First-principles data

DD-r2SCAN gives Ag on Zn's site in zinc-blende ZnSe [F-43m] (in its lowest form at each charge) (remark: not checked against measurements) a relaxation volume in charge state -1 with the Fermi level at the valence band maximum of 7.1 Å^3, a defect relaxation volume in charge state -1 at E$_F$ = E$_{CBM}$ of -4.1 Å^3, a formation energy shift per percent of tensile biaxial (001) strain, q = -1, at E$_F$ = E$_V$ of -25 meV/% and a strain sensitivity of the charged-state formation energy at the VBM, q = -1, uniaxial tensile stress along [110], signed per unit tensile strain of -12 meV/%.
DFT (r2SCAN) predicts that a pair made of a Be atom occupying a B lattice site and a C atom occupying a N lattice site in c-BN (lowest formation energy configuration for each q) (remark: not checked against measurements) has a relaxation volume in charge state -1 with the Fermi level at the valence band maximum of 4.8 Å^3, a defect relaxation volume in charge state -1 at E$_F$ = E$_{CBM}$ of 4.3 Å^3, a formation energy shift per percent of tensile biaxial (001) strain, q = -1, at E$_F$ = E$_V$ of -185 meV/%, a rate of change of the formation energy with uniaxial-stress tensile strain along [110], q = -1, Fermi energy at the valence band edge, lowest value over orientations of -114 meV/% and a max ∂E$_{form}$/∂ε for [110] uniaxial stress, tension positive, maximum taken over orientations, charge state q = -1, ε$_F$ = VBM of -72 meV/%.
DD-r2SCAN gives a pair made of a Mg atom occupying an Al lattice site and a missing Al atom in alpha-Al$_2$O$_3$ (lowest formation energy configuration for each q) (remark: the pair may not be bound; not checked against measurements) a relaxation volume in charge state -2 with the Fermi level at the valence band maximum of 9.7 Å^3 and a defect relaxation volume in charge state -2 at E$_F$ = E$_{CBM}$ of -6.4 Å^3.
hybrid DFT (HSE06) predicts that Al on Si's site next to O on C's site in 3C-SiC [F-43m] (in its lowest form at each charge) (remark: not checked against measurements) has a relaxation volume in charge state +1 with the Fermi level at the valence band maximum of 1.0 Å^3, a defect relaxation volume in charge state +1 at E$_F$ = E$_{CBM}$ of 0.6 Å^3, a formation energy shift per percent of tensile biaxial (001) strain, q = +1, at E$_F$ = E$_V$ of -19 meV/%, a rate of change of the formation energy with uniaxial-stress tensile strain along [110], q = +1, Fermi energy at the valence band edge, lowest value over orientations of -12 meV/% and a max ∂E$_{form}$/∂ε for [110] uniaxial stress, tension positive, maximum taken over orientations, charge state q = +1, ε$_F$ = VBM of -9 meV/%.
DFT (PBEsol) gives Mn on Ti's site next to a vacancy of Ti in rock-salt TiN [Fm-3m] (in the lowest form on its migration path) (remark: a rival form or path lies close; not checked against measurements) a trace of the relaxation volume tensor of -5.7 Å^3.
DFT (r2SCAN) predicts that interstitial Rh in monoclinic HfO2 [P21/c] (in its lowest form at each charge) (remark: not checked against measurements) has a relaxation volume in charge state +1 with the Fermi level at the valence band maximum of 10.6 Å^3, a defect relaxation volume in charge state +1 at E$_F$ = E$_{CBM}$ of 11.4 Å^3, a formation energy shift per percent of tensile biaxial (001) strain, q = +1, at E$_F$ = E$_V$ of -215 meV/% and a strain sensitivity of the charged-state formation energy at the VBM, q = +1, uniaxial tensile stress along [100], signed per unit tensile strain of -127 meV/%.
hybrid DFT (HSE06) gives a pair made of a Na atom occupying a Zn lattice site and interstitial H in zinc-blende ZnS [#216] (lowest formation energy configuration for each q) (remark: not checked against measurements) an Ω$_{rel}$ at q = 0 of 16.7 Å^3, a dE_f/dε for biaxial strain in the (001) plane, tension positive, q = 0 of -64 meV/%, a lowest slope of formation energy vs. tensile strain among defect orientations, uniaxial stress along [110], charge 0 of -51 meV/% and a dE_f/dε for uniaxial stress ∥ [110] (ε > 0 in tension, q = 0, max. over orientations) of -15 meV/%.
DFT (r2SCAN) predicts that interstitial C in Zr [P63/mmc] (most stable site, C next to 6 Zr) (remark: rough, from a coarse k-mesh) has a trace of the relaxation volume tensor of 7.7 Å^3.
DFT (r2SCAN) predicts that interstitial B in Ta [#136] (energetically preferred site, B with 7 neighboring Ta) (remark: rough, from a coarse k-mesh) has a trace of the relaxation volume tensor of 7.4 Å^3.
DD-r2SCAN predicts that a Mo atom occupying a Ga lattice site in zinc-blende GaP [#216] (lowest formation energy configuration for each q) (remark: not checked against measurements) has a relaxation volume in charge state -1 with the Fermi level at the valence band maximum of 1.2 Å^3, a defect relaxation volume in charge state -1 at E$_F$ = E$_{CBM}$ of 4.0 Å^3, a formation energy shift per percent of tensile biaxial (001) strain, q = -1, at E$_F$ = E$_V$ of -8 meV/% and a strain sensitivity of the charged-state formation energy at the VBM, q = -1, uniaxial tensile stress along [110], signed per unit tensile strain of -4 meV/%.
hybrid DFT (HSE06) gives Be on Ga's site next to Ti on Ga's site in beta-Ga2O3 [C2/m] (in its lowest form at each charge) (remark: not checked against measurements) a relaxation volume in charge state -1 with the Fermi level at the valence band maximum of -3.9 Å^3 and a defect relaxation volume in charge state -1 at E$_F$ = E$_{CBM}$ of -11.3 Å^3.
DD-r2SCAN gives a pair made of a N atom occupying an O lattice site and a N atom occupying an O lattice site in Cu$_2$O [#224] (lowest formation energy configuration for each q) (remark: not checked against measurements) a relaxation volume in charge state -1 with the Fermi level at the valence band maximum of -3.3 Å^3 and a defect relaxation volume in charge state -1 at E$_F$ = E$_{CBM}$ of -6.6 Å^3.
hybrid DFT (HSE06) predicts that a pair made of a substitutional Be atom and a substitutional O atom in C [#227] (lowest formation energy configuration for each q) has a relaxation volume in charge state -1 with the Fermi level at the valence band maximum of 5.5 Å^3, a defect relaxation volume in charge state -1 at E$_F$ = E$_{CBM}$ of 4.7 Å^3, a lower bound over defect orientations of the formation energy change per unit tensile biaxial strain in the (001) plane, charge -1, Fermi level at VBM of -319 meV/%, a max. slope of formation energy vs. (001) biaxial tensile strain across orientational variants of the defect, q = -1, E$_F$ = VBM of -217 meV/%, a rate of change of the formation energy with uniaxial-stress tensile strain along [110], q = -1, Fermi energy at the valence band edge, lowest value over orientations of -251 meV/% and a max ∂E$_{form}$/∂ε for [110] uniaxial stress, tension positive, maximum taken over orientations, charge state q = -1, ε$_F$ = VBM of -64 meV/%.
DFT (r2SCAN) gives $\mathrm{C_{i}}$ migration in Pd$_2$Si [#189] (C surrounded by 2 Si and 3 Pd at the rate-determining saddle point for three-dimensional diffusion) (remark: rough, from a coarse k-mesh) a trace of the relaxation volume tensor of 10.7 Å^3.
DFT (r2SCAN) predicts that a pair made of a P atom occupying a Si lattice site and interstitial H in sinoite (Si$_2$N$_2$O) (lowest formation energy configuration for each q) (remark: not checked against measurements) has an Ω$_{rel}$ at q = 0 of -2.0 Å^3, a dE_f/dε for biaxial strain in the (001) plane, tension positive, q = 0 of 7 meV/% and a formation energy change per unit tensile strain under [100] uniaxial stress, defect charge 0 of -31 meV/%.
DD-r2SCAN gives a pair made of a Mg atom occupying a Sc lattice site and a Mg atom occupying a Sc lattice site in C-type Sc$_2$O$_3$ (lowest formation energy configuration for each q) (remark: the pair may not be bound; not checked against measurements) a relaxation volume in charge state -2 with the Fermi level at the valence band maximum of -1.0 Å^3, a defect relaxation volume in charge state -2 at E$_F$ = E$_{CBM}$ of -3.6 Å^3, a lower bound over defect orientations of the formation energy change per unit tensile biaxial strain in the (001) plane, charge -2, Fermi level at VBM of 9 meV/%, a max. slope of formation energy vs. (001) biaxial tensile strain across orientational variants of the defect, q = -2, E$_F$ = VBM of 17 meV/%, a rate of change of the formation energy with uniaxial-stress tensile strain along [110], q = -2, Fermi energy at the valence band edge, lowest value over orientations of -3 meV/% and a max ∂E$_{form}$/∂ε for [110] uniaxial stress, tension positive, maximum taken over orientations, charge state q = -2, ε$_F$ = VBM of 15 meV/%.
DD-r2SCAN predicts that a pair made of a Mg atom occupying a Si lattice site and interstitial K in alpha-quartz SiO$_2$ (lowest formation energy configuration for each q) (remark: depends on the cell's size; not checked against measurements) has a relaxation volume in charge state -1 with the Fermi level at the valence band maximum of 57.6 Å^3, a defect relaxation volume in charge state -1 at E$_F$ = E$_{CBM}$ of 36.9 Å^3, a formation energy shift per percent of tensile biaxial (001) strain, q = -1, at E$_F$ = E$_V$ of -272 meV/%, a rate of change of the formation energy with uniaxial-stress tensile strain along [100], q = -1, Fermi energy at the valence band edge, lowest value over orientations of -164 meV/% and a max ∂E$_{form}$/∂ε for [100] uniaxial stress, tension positive, maximum taken over orientations, charge state q = -1, ε$_F$ = VBM of -38 meV/%.
DFT (r2SCAN) gives Rh migration by the vacancy mechanism in RhSi [Pnma] (self-diffusion, axes b < a < c) a defect relaxation volume in the ground state of -4.1 Å^3 and a transition-state relaxation volume of 1.8 Å^3.
hybrid DFT (HSE06) gives a pair made of an Al atom occupying a Zr lattice site and an Al atom occupying a Zr lattice site in baddeleyite (ZrO$_2$) (lowest formation energy configuration for each q) (remark: not checked against measurements) a relaxation volume in charge state -2 with the Fermi level at the valence band maximum of -6.9 Å^3, a defect relaxation volume in charge state -2 at E$_F$ = E$_{CBM}$ of -5.8 Å^3, a formation energy shift per percent of tensile biaxial (001) strain, q = -2, at E$_F$ = E$_V$ of 211 meV/% and a strain sensitivity of the charged-state formation energy at the VBM, q = -2, uniaxial tensile stress along [100], signed per unit tensile strain of -12 meV/%.
DD-r2SCAN gives a pair made of a Mg atom occupying a Si lattice site and a P atom occupying a Si lattice site in β-Si$_3$N$_4$ (lowest formation energy configuration for each q) (remark: not checked against measurements) an Ω$_{rel}$ at q = 0 of 6.3 Å^3.
DFT (r2SCAN) gives a pair made of a substitutional S atom and interstitial H in diamond cubic Si (lowest formation energy configuration for each q) an Ω$_{rel}$ at q = 0 of 4.3 Å^3, a dE_f/dε for biaxial strain in the (001) plane, tension positive, q = 0 of -33 meV/%, a lowest slope of formation energy vs. tensile strain among defect orientations, uniaxial stress along [110], charge 0 of -22 meV/% and a dE_f/dε for uniaxial stress ∥ [110] (ε > 0 in tension, q = 0, max. over orientations) of -10 meV/%.
hybrid DFT (HSE06) gives a pair made of a substitutional Bi atom and a substitutional N atom in alpha-Ge (lowest formation energy configuration for each q) an Ω$_{rel}$ at q = 0 of -8.7 Å^3, a dE_f/dε for biaxial strain in the (001) plane, tension positive, q = 0 of 51 meV/%, a lowest slope of formation energy vs. tensile strain among defect orientations, uniaxial stress along [110], charge 0 of -38 meV/% and a dE_f/dε for uniaxial stress ∥ [110] (ε > 0 in tension, q = 0, max. over orientations) of 88 meV/%.
RPBE predicts that Mg on Ti's site in rock-salt TiC [Fm-3m] (remark: not checked against measurements) has a trace of the relaxation volume tensor of 3.0 Å^3, a dE_f/dε for biaxial strain in the (001) plane, tension positive of -67 meV/% and a strain derivative of the defect formation energy under uniaxial tension along [100] of -27 meV/%.
DFT (r2SCAN) gives interstitial Ag in HfSiO4 [I41/amd] (in the lowest form on its migration path) (remark: a rival form or path lies close; not checked against measurements) an Ω$_{rel}$ at q = 0 of 14.8 Å^3.
DFT (r2SCAN) gives interstitial Ar in Ta2N [P-31m] (most stable site, Ar next to 6 Ta and 6 N, host Ta displaced off the lattice sites) (remark: rough, from a coarse k-mesh) a trace of the relaxation volume tensor of 17.6 Å^3.
DFT (r2SCAN) predicts that a pair made of a S atom occupying an As lattice site and a missing Ga atom in CuAu-type In$_{0.5}$Ga$_{0.5}$As (ordered alloy, ground-state structure in each charge state) (remark: not checked against measurements) has a relaxation volume in charge state -1 with the Fermi level at the valence band maximum of -15.6 Å^3, a defect relaxation volume in charge state -1 at E$_F$ = E$_{CBM}$ of -31.0 Å^3, a formation energy shift per percent of tensile biaxial (001) strain, q = -1, at E$_F$ = E$_V$ of 50 meV/%, a minimum strain derivative of the defect formation energy over orientations, uniaxial tension along [100] of the tetragonal cell, charge state -1, Fermi level at the VBM of 22 meV/% and a max. dE_f/dε over orientations (uniaxial stress ∥ [100], tetragonal cell, tensile ε > 0, q = -1, E$_F$ = E$_{VBM}$) of 28 meV/%.
DFT (r2SCAN) predicts that a pair made of a Be atom occupying a Ga lattice site and a P atom occupying a N lattice site in wurtzite GaN (lowest formation energy configuration for each q) (remark: not checked against measurements) has a relaxation volume in charge state -1 with the Fermi level at the valence band maximum of 6.9 Å^3, a defect relaxation volume in charge state -1 at E$_F$ = E$_{CBM}$ of 1.2 Å^3, a formation energy shift per percent of tensile biaxial (001) strain, q = -1, at E$_F$ = E$_V$ of -100 meV/%, a rate of change of the formation energy with uniaxial-stress tensile strain along [100], q = -1, Fermi energy at the valence band edge, lowest value over orientations of -44 meV/% and a max ∂E$_{form}$/∂ε for [100] uniaxial stress, tension positive, maximum taken over orientations, charge state q = -1, ε$_F$ = VBM of -14 meV/%.
HSEsol predicts that a pair made of a Mg atom occupying an Al lattice site and a Si atom occupying an Al lattice site in rhombohedral AlLaO$_3$ (lowest formation energy configuration for each q) (remark: rough, as the host's stress is far from linear; not checked against measurements) has a relaxation volume in charge state +2 with the Fermi level at the valence band maximum of 3.9 Å^3 and a defect relaxation volume in charge state +2 at E$_F$ = E$_{CBM}$ of 0.4 Å^3.
DD-r2SCAN gives a pair made of antisite Ga on the As sublattice and a N atom occupying an As lattice site in zinc-blende GaAs (lowest formation energy configuration for each q) a relaxation volume in charge state -1 with the Fermi level at the valence band maximum of -25.2 Å^3, a defect relaxation volume in charge state -1 at E$_F$ = E$_{CBM}$ of -43.4 Å^3, a lower bound over defect orientations of the formation energy change per unit tensile biaxial strain in the (001) plane, charge -1, Fermi level at VBM of 90 meV/%, a max. slope of formation energy vs. (001) biaxial tensile strain across orientational variants of the defect, q = -1, E$_F$ = VBM of 157 meV/%, a rate of change of the formation energy with uniaxial-stress tensile strain along [110], q = -1, Fermi energy at the valence band edge, lowest value over orientations of 39 meV/% and a max ∂E$_{form}$/∂ε for [110] uniaxial stress, tension positive, maximum taken over orientations, charge state q = -1, ε$_F$ = VBM of 78 meV/%.
DFT (r2SCAN) predicts that a pair made of interstitial Ti and a missing Ni atom in NiSi$_2$ [#225] (in a hole beside the vacant site) (remark: the real crystal may never be dilute in its defects) has a ΔV$_{rel}$, 192-site supercell of 8.9 Å^3, a distance from the point-defect atom to the closest silicon atom of 2.44 Å, a Ti–vacancy-centre distance of 2.63 Å and a Bader charge of the Ti defect atom of 1.09 e.
DFT (r2SCAN) predicts that the bound F–vacancy pair, with the vacancy on the Al site, in AlTa$_2$C [#194] (F with 2 Al and 2 Ta neighbors) (remark: rough, from a coarse k-mesh) has a trace of the relaxation volume tensor of 0.7 Å^3.
DD-r2SCAN gives a pair made of a Be atom occupying an Al lattice site and a missing N atom in wurtzite AlN [#186] (lowest formation energy configuration for each q) (remark: not checked against measurements) an Ω$_{rel}$ at q = 0 of -4.7 Å^3, a dE_f/dε for biaxial strain in the (001) plane, tension positive, q = 0 of 65 meV/%, a lowest slope of formation energy vs. tensile strain among defect orientations, uniaxial stress along [100], charge 0 of -1 meV/% and a dE_f/dε for uniaxial stress ∥ [100] (ε > 0 in tension, q = 0, max. over orientations) of 71 meV/%.